Task: estimate the DFT-r2SCAN result for cleavage fracture on a (111) plane decorated with Se_Al substitutional defects in Al (aluminium) [Fm3̄m] (Se coverage 3.63 atoms nm⁻² or 1 per 4 primitive 1×1 cells, no net cell charge, cleavage through a 2.30 Å interlayer gap).
Answer: traction at a rigid opening displacement of 2.2 Å 1.86 GPa